r2SCAN run on Mg3O4Zn [Pm-3m], Zn_Mg⁰, 32-atom cell, from the pure elements (remark: doubtful: it includes the strain energy of another functional's geometry) finished: formation energy E_f = 2.96 eV
MACE-MPA-0 (machine-learned potential) run on NiSi4Ti [R-3m], V_Ti⁰, 24-atom cell, from the pure elements finished: formation energy E_f = 2.51 eV
PBE run on Al5GaIn2N8 [P3m1], V_Al⁰ (site 5 of 5), 48-atom cell, from the pure elements finished: formation energy E_f = 8.37 eV
PBEsol run on AlCo4Ti [F-43m], V_Al⁰, 24-atom cell, from the pure elements (remark: doubtful: the cells may be in different spin or electronic states, so their differences needn't come from the stated change) finished: formation energy E_f = 3.29 eV
PET-OMat-S+D3(BJ) (machine-learned potential) run on NaKCl2 [P4/mmm], neutral Na vacancy, 32-atom cell, from the pure elements finished: formation energy E_f = 3.33 eV
PBEsol run on CoGe2Ni [Pmn2_1], V_Co⁰, 32-atom cell, from the pure elements (remark: doubtful: it includes the strain energy of another functional's geometry) finished: formation energy E_f = 1.24 eV
PBE run on Mg3O8Zn5 [Pm], Mg_Zn⁰ (site 2 of 5), 32-atom cell, from the pure elements finished: formation energy E_f = -2.46 eV
PBEsol run on BF4Rb [Cmcm], V_Rb⁰, 36-atom cell, from the pure elements finished: formation energy E_f = 7.58 eV